| crystal | space group | theory | heat of formation [eV per atom] |
|---|---|---|---|
| FeCo$_3$Ge | R$\bar{3}$m, no. 166 | r²SCAN | -0.13 |